AlH(CH$_3$)$_2$(ads) → Al(CH$_3$)$_2$(ads) + H(ads) on Al-terminated Al$_3$Ta(110) by harmonic transition-state theory on r2SCAN+rVV10//rev-vdW-DF2 (remark: the same calculation in rev-vdW-DF2 missed its lab check on barriers) => log10(k$_1$/s⁻¹), forward step, T = 200 °C 6.0, log10(k$_1$/s⁻¹), forward step, T = 300 °C 7.5, log10(k$_1$/s⁻¹), forward step, T = 400 °C 8.5, base-10 logarithm of the reactive sticking coefficient at 300 °C 0.0
bond scission of adsorbed CH$_2$C(O)CC(CH)O that gives CH$_2$C(O)CC(C)O* and H* on molybdenum (110) by harmonic transition-state theory on rev-vdW-DF2 (remark: this method missed its lab check on barriers) => log10(k$_1$/s⁻¹), forward step, T = 200 °C 5.1, log10(k$_1$/s⁻¹), forward step, T = 300 °C 6.4, log10(k$_1$/s⁻¹), forward step, T = 400 °C 7.3, log10 of the reverse reaction rate per site in s⁻¹ at unit coverages and 300 °C 2.7
reaction Ru(dmbd)(CO)3* → Ru(CH3C(CH)C(CH2)CH3)(CO)3* + H* on Ru(10-11), dmbd: 2,3-dimethylbutadiene by harmonic transition-state theory on rev-vdW-DF2 (remark: this method missed its lab check on barriers; it probably has a faster way to split) => log10(k$_1$/s⁻¹), forward step, T = 200 °C 11.2, log10(k$_1$/s⁻¹), forward step, T = 300 °C 11.6, log10(k$_1$/s⁻¹), forward step, T = 400 °C 11.9, log10 of the reverse reaction rate per site in s⁻¹ at unit coverages and 300 °C 4.3, base-10 logarithm of the reactive sticking coefficient at 300 °C 0.0
elementary step Co(NO)* + * → Co* + NO* on Co(0001) by harmonic transition-state theory on RPBE//rev-vdW-DF2 (remark: a ligand is bound by another atom than usual) => log10(k$_1$/s⁻¹), forward step, T = 200 °C 12.0, log10(k$_1$/s⁻¹), forward step, T = 300 °C 12.2, log10(k$_1$/s⁻¹), forward step, T = 400 °C 12.3
Al(C$_2$H$_5$)$_3$* + CuCl* → Al(C$_2$H$_5$)$_3$Cl* + Cu* on θ-CuAl$_2$(001) (Al termination) by harmonic transition-state theory on rev-vdW-DF2 (remark: this method missed its lab check on barriers; further bonds break past the saddle) => common logarithm of the rate constant of the forward reaction in s⁻¹ per site, at 200 °C and unit coverages 6.7, common logarithm of the rate constant of the forward reaction in s⁻¹ per site, at 300 °C and unit coverages 7.6, common logarithm of the rate constant of the forward reaction in s⁻¹ per site, at 400 °C and unit coverages 8.2
Al(CH$_3$)$_2$I* dissociation into Al(CH$_3$)I* and CH$_3$* on Cu(111) by harmonic transition-state theory on RPBE//rev-vdW-DF2 => log10(k$_1$/s⁻¹), forward step, T = 200 °C 3.9, log10(k$_1$/s⁻¹), forward step, T = 300 °C 5.3, log10(k$_1$/s⁻¹), forward step, T = 400 °C 6.3, base-10 logarithm of the reactive sticking coefficient at 300 °C -8.0
BHN(C(CH$_3$)(NCH$_3$))(CH$_3$)* → Me-amd* + BH* on the Rh(111) surface, Me-amd: N,N'-dimethylacetamidinate by harmonic transition-state theory on rev-vdW-DF2 (remark: this method missed its lab check on barriers; only an estimate, as no saddle converged) => log10(k$_1$/s⁻¹), forward step, T = 200 °C 5.4, log10(k$_1$/s⁻¹), forward step, T = 300 °C 6.9, log10(k$_1$/s⁻¹), forward step, T = 400 °C 8.0, log10 of the reverse reaction rate per site in s⁻¹ at unit coverages and 300 °C 8.9
reaction Ir(cod)* → Ir* + cod* on Ir(211), cod: 1,5-cyclooctadiene by harmonic transition-state theory on RPBE//rev-vdW-DF2 (remark: only an estimate, as no saddle converged) => log10(k$_1$/s⁻¹), forward step, T = 200 °C -0.3, log10(k$_1$/s⁻¹), forward step, T = 300 °C 2.0, log10(k$_1$/s⁻¹), forward step, T = 400 °C 3.7, log10 of the reverse reaction rate per site in s⁻¹ at unit coverages and 300 °C 4.7